Simulation summary

amorphous Si3N4 film surface with NH2 and NH site densities of 4.3 and 4.3 nm⁻², respectively, tetraisopropoxohafnium adsorbed on a full inhibitor layer of acetylacetone (enol) (bound by Hacac + NH2* → C5H7O2* + NH3; 3.4 per nm²), less one molecule per cell,, supercell area of 1.16 nm² by r²SCAN+rVV10 (remark: crowded by its periodic images; one patch of a glass that a learned potential made; the slab has a lower form) => shortest distance from the molecule's Hf to an inhibitor's O 2.26 angstrom, elevation of the precursor's Hf above the highest non-hydrogen atom of the undisturbed layer 2.3 angstrom, q_Bader of the adsorbed molecule -0.03 e
Mo(110) (clean surface), tetrakis(dimethylamido)hafnium adsorbed on a full inhibitor layer of acetic acid (bound by AcOH → C2H3O* + O* + ½ H2; 3.9 per nm²), less one molecule per cell,, supercell area of 1.54 nm² by r²SCAN+rVV10 => shortest distance from the molecule's Hf to an inhibitor's O 2.25 angstrom, shortest distance from the molecule's N to the surface's Mo 2.25 angstrom, elevation of the precursor's Hf above the highest non-hydrogen atom of the undisturbed layer 0.2 angstrom, q_Bader of the adsorbed molecule 0.21 e
a-SiO2 with a surface OH coverage of 4.1 per nm², tetrakis(tert-butoxo)hafnium adsorbed on a full inhibitor layer of acetic acid (bound by AcOH + OH* → C2H3O2* + H2O; 3.4 per nm²), supercell area of 1.45 nm² by r²SCAN+rVV10 (remark: one patch of a glass that a learned potential made; the slab has a lower form) => shortest distance from the molecule's Hf to an inhibitor's O 2.38 angstrom, elevation of the precursor's Hf above the highest non-hydrogen atom of the undisturbed layer 0.9 angstrom, q_Bader of the adsorbed molecule 0.04 e